## tetragonal NNa$_4$O$_4$Re (space group I4)
r2SCAN results
cell volume per atom: 12.5 Å^3/atom

## Cs2KAcI6 (space group R3)
r2SCAN+rVV10 results
density ρ: 4.11 g cm⁻³
atomization energy per atom: 3.26 eV per atom

## monoclinic Ir$_7$Ru$_6$U$_4$ (space group C2/m)
r2SCAN results
magnetic moment per atom: 0.00 Bohr magnetons per atom

## alpha-ZrSi (space group Pnma)
PBE results
shear modulus: 93 GPa
modulus of elasticity in tension: 230 GPa

## tetragonal chromium(III) vanadate (CrVO$_4$) (space group I4$_1$md)
r2SCAN+U results
spin polarisation of the current along its most favourable direction: 0.0 %
largest altermagnetic band splitting: 0.00 eV
avg. altermagnetic splitting ΔE$_{avg}$: 0.000 eV
energy of the lowest non-altermagnetic order relative to the lowest altermagnetic order: -47.5 meV per magnetic atom

## monoclinic LaMoO$_6$SrTi (space group Pc)
HSE06 results
cell volume per atom: 12.4 Å^3/atom

## La3As4 (space group I-43d)
PBEsol results
formation enthalpy: -1.19 eV per atom

## cubic caesium hexachloroantimonate (CsSbCl$_6$) (space group F-43m)
HSEsol results
computed minimum direct band gap: 3.17 eV
density ρ: 2.78 g cm⁻³
E$_{hull}$ (compound itself excluded from the hull): -91 meV/atom